Simulation summary

[DFT (PBEsol)] RhAsTe [P21/c] (remark: without LO-TO splitting): highest phonon wavenumber at q = 0 (without LO–TO splitting) = 263 cm^-1
[DFT (PBEsol)] AgCu5 [Cmmm] (remark: without LO-TO splitting): highest phonon wavenumber at q = 0 (without LO–TO splitting) = 239 cm^-1
[DFT (PBEsol)] WIr8 [I4/mmm] (remark: without LO-TO splitting): highest phonon wavenumber at q = 0 (without LO–TO splitting) = 203 cm^-1
[DFT (PBEsol)] Pt4Cu [I4/m] (remark: without LO-TO splitting): highest phonon wavenumber at q = 0 (without LO–TO splitting) = 188 cm^-1
[DFT (PBEsol)] HgZn2SSe2 [Cm] (remark: without LO-TO splitting): highest phonon wavenumber at q = 0 (without LO–TO splitting) = 299 cm^-1
[DFT (PBEsol)] Ba2MgAs2 [Cmc21] (remark: without LO-TO splitting): highest phonon wavenumber at q = 0 (without LO–TO splitting) = 253 cm^-1
[DFT (PBEsol)] NbSiC2 [Pmn21] (remark: without LO-TO splitting): highest phonon wavenumber at q = 0 (without LO–TO splitting) = 748 cm^-1
[DFT (PBEsol)] ScAgGa [Immm] (remark: without LO-TO splitting): highest phonon wavenumber at q = 0 (without LO–TO splitting) = 253 cm^-1
[r2SCAN meta-GGA] ScCoGe [P-62m] (remark: without LO-TO splitting): highest phonon wavenumber at q = 0 (without LO–TO splitting) = 309 cm^-1
[PET-OMat-S (machine-learned potential)] AgHg2AlS4 [I-42m] (remark: without LO-TO splitting): highest phonon wavenumber at q = 0 (without LO–TO splitting) = 401 cm^-1
[SevenNet-0 (machine-learned potential)] Sc3SeS2 [Immm] (remark: without LO-TO splitting): highest phonon wavenumber at q = 0 (without LO–TO splitting) = 275 cm^-1
[SevenNet-l3i5 (machine-learned potential)] TaTi2O6 [P42/mnm] (remark: without LO-TO splitting): highest phonon wavenumber at q = 0 (without LO–TO splitting) = 701 cm^-1
[PET-MAD-S 1.6 (machine-learned potential)] Sr2Ca6Ir [Fm-3m] (remark: without LO-TO splitting): highest phonon wavenumber at q = 0 (without LO–TO splitting) = 218 cm^-1
[DFT (PBEsol)] In3GaP3Sb [Amm2] (remark: without LO-TO splitting): highest phonon wavenumber at q = 0 (without LO–TO splitting) = 323 cm^-1
[PET-OMat-S (machine-learned potential)] Sc4PdCu2Ga [R-3m] (remark: without LO-TO splitting): highest phonon wavenumber at q = 0 (without LO–TO splitting) = 230 cm^-1
[DFT (PBEsol)] In3Al2NP4 [Cm] (remark: without LO-TO splitting): highest phonon wavenumber at q = 0 (without LO–TO splitting) = 657 cm^-1
[DFT (PBEsol)] Bi2InO4F [C2/m] (remark: without LO-TO splitting): highest phonon wavenumber at q = 0 (without LO–TO splitting) = 499 cm^-1
[MACE-MPA-0 (machine-learned potential)] Ti3CN2 [Cmcm] (remark: without LO-TO splitting): highest phonon wavenumber at q = 0 (without LO–TO splitting) = 630 cm^-1
[PET-OMat-S (machine-learned potential)] YCo4Sn6 [I-42m] (remark: without LO-TO splitting): highest phonon wavenumber at q = 0 (without LO–TO splitting) = 259 cm^-1
[PET-OMat-S (machine-learned potential)] La3Pt3Ni [Imm2] (remark: without LO-TO splitting): highest phonon wavenumber at q = 0 (without LO–TO splitting) = 210 cm^-1
[SevenNet-l3i5 (machine-learned potential)] Zr2Ag4Zn3 [Fmmm] (remark: without LO-TO splitting): highest phonon wavenumber at q = 0 (without LO–TO splitting) = 254 cm^-1
[DFT (PBEsol)] Ta5W4Ru [P4/mmm] (remark: without LO-TO splitting): highest phonon wavenumber at q = 0 (without LO–TO splitting) = 215 cm^-1
[PET-MAD-S 1.6+D3(BJ) (machine-learned potential)] Li4CuNCl2 [Immm] (remark: without LO-TO splitting): highest phonon wavenumber at q = 0 (without LO–TO splitting) = 798 cm^-1
[DFT (PBEsol)] BaIr2Sn2 [I4/mmm] (remark: without LO-TO splitting): highest phonon wavenumber at q = 0 (without LO–TO splitting) = 208 cm^-1